First-principles data

Crystal	Symmetry	Theory	D_calc [g/cm3]
Li2CrF5	C2/m, #12	r2SCAN+U	2.98